With ωB97M-V/C-PCM//B3LYP-D4, we obtain for the aqueous cleavage of the In-N bond of In(OH)2(H2O)-NHIn(OH)2(H2O) (a cluster model of InN) by OH⁻ (3 further explicit waters, etchant at 1 mol/L, hydrolysis) (remark: this method missed its lab check; the change with temperature is unreliable; the metal has fewer neighbors than in many solids, so may react far more easily than its film; the metal may hold too few waters; ωB97M-V's barriers on metals are below measured ones; forms with a further bridge, which can be much lower, were left out) a log10 of the Eyring rate constant per bond (s⁻¹) at 80 °C and 1 M etchant of 4.3.